DFT results

According to detailed balance with unit sticking on r²SCAN+rVV10//rev-vdW-DF2, the Si-terminated HfSi(210) slab with C2H2 adsorbed (bulk axes b < c < a) (remark: the same calculation in rev-vdW-DF2 missed its lab check on binding energies) has a log10 of the desorption rate constant in s⁻¹ at 200 °C of -9.7, a log10 of the desorption rate constant in s⁻¹ at 300 °C of -5.0 and a log10 of the desorption rate constant in s⁻¹ at 400 °C of -1.7.

At the B3LYP-D4/C-PCM level, the intermediate (INT) along the aqueous-phase pathway for Si–O bond breaking by the OH⁻ anion in the Si(OH)3-OSiH3 cluster model of SiO2 (2 further explicit waters, etchant at 1 mol/L, associative path; at this point: adduct) shows a Si–O_LG distance (LG: leaving group) of 1.775 Å.

According to LC-ωPBE-D3(BJ)/SMD//B3LYP-D4, the aqueous cleavage of the Si-N bond of Si(NH2)3-NHSi(OH)3 (a cluster model of silicon nitride) by water (3 further explicit waters, in pure water, associative path) (remark: this method missed its lab check) has a G_rel of the reactant complex (RC) at 25 °C, with the infinitely separated reactants set to zero of 3.7 kJ/mol, a relative Gibbs energy of TS1 (Si-O bond forming and H transfer, 25 °C, separated reactants taken as zero) of 46.1 kJ/mol, a Gibbs energy change from the separated reactants to the first intermediate (adduct) at 25 °C of -10.5 kJ/mol, a Gibbs free energy of the second transition state (H transfer) relative to the separated reactants at 25 °C of 30.0 kJ/mol, a second-intermediate free energy referenced to the free reactants (adduct, 25 °C) of -13.9 kJ/mol and a relative free energy ΔG of the adduct INT3 at 25 °C with the separated reactants as reference of 11.2 kJ/mol.

According to PBE0-D3(BJ), the gas-phase reaction AlH2(NEt2) → AlH + HNEt2 (remark: not checked against measurements) has a one-step activation enthalpy at 298 K of 264.3 kJ/mol and an entropy of activation at 298 K and 1 bar (one step) of 5 J/(mol K).

According to RPBE//rev-vdW-DF2, the reaction Al(CH3CH(CH2)CH3)2Br* → Al(CH3CH(CH2)CH3)Br* + CH3CH(CH2)CH3* on Al/Sc-terminated Al3Sc(111) has a transition-state energy relative to the adsorbed reactant of 0.68 eV and a transition-state energy relative to the gas-phase reactant of 0.38 eV.

At the rev-vdW-DF2 with HSE06 band edges level, indium on the carbon site in β-CSi (with the pure elements as reservoirs) (remark: not converged with the cell's size; not checked against measurements) shows a formation energy ΔE_f with the Fermi level at the center of the bandgap of 8.94 eV and an energetically most favorable charge state, Fermi level halfway between VBM and CBM of 2 e.

According to transition-state theory on optB88-vdW//r²SCAN+rVV10, H2O adsorbed on a full inhibitor layer of (dimethylamino)trimethylsilane (bound by SiMe3(NMe2) + H* → SiC3H9* + C2H7N; 2.0 per nm²) on β-Si3N4(0001) with 6.0 OH and 6.0 NH per nm² (1.50 nm² cell, gas at 10 Pa) (remark: r2SCAN+rVV10 missed its lab check on layers' densities and losses; the slab has a lower form) has a log₁₀ of the equilibrium fractional surface coverage of the undissociated molecule at 250 °C, reactions excluded of -8.4.

At the binary-encounter-Bethe (BEB) theory on Hartree-Fock orbitals with an ωB97M-V threshold level, gaseous SnCl4(PH3) (name: tetrachloro(phosphine)tin) (remark: not checked against measurements) shows a rate coefficient for ionization by electron impact (Maxwell–Boltzmann distribution, k_BT_e = 2 eV) of 3e-16 m³/s, a rate coefficient for ionization by electron impact (Maxwell–Boltzmann distribution, k_BT_e = 3 eV) of 3.1e-15 m³/s, a rate coefficient for ionization by electron impact (Maxwell–Boltzmann distribution, k_BT_e = 5 eV) of 2.4e-14 m³/s and a rate coefficient for ionization by electron impact (Maxwell–Boltzmann distribution, k_BT_e = 10 eV) of 1.3e-13 m³/s.

At the B2GP-PLYP-D3(BJ)//ωB97X-D3(BJ) level, Br atom loss from gaseous GeClBr2 to form GeClBr (remark: not checked against measurements) shows a bond strength (BDE, 0 K) of 1.45 eV.

According to HSE06-D3(BJ)//r²SCAN+rVV10, the reaction Cu(HCOO)* + Cl* → Cu vacancy + CuCl(HCOO)(g) at a top Cu atom (originally bonded to 4 Cl) on (001) facet of CuCl2 (1.67 nm² cell) (remark: not checked against measurements; a lower magnetic state may exist; its electronic state is in doubt) has an energy to desorb the etch product of 3.05 eV.

According to ωB97M-V//ωB97X-D3(BJ), Ni(C2H4)(CO)⁻(g) → Ni(C2H4)⁻(g) + CO(g) (remark: not checked against measurements; the double hybrid and the other functionals disagree) has a reaction energy for dissociation at 0 K of 2.03 eV.

According to HSE06 on r²SCAN geometries, a Ga atom (bonded to 5 O; to 4 O without the defect; 3.46 Å from the defect) at an O vacancy (charge +2; the missing O was bonded to 3 In; nearest metals In at 1.9 Å, In at 2.3 Å, In at 2.4 Å, In at 3.1 Å and Ga at 3.2 Å) in non-crystalline In-Ga oxide of metal composition In:Ga = 1:1 (remark: such values missed their lab check; a learned potential made the glass; the sign means little, as η is near 1) has a C_Q(⁷¹Ga) of 22.4 MHz.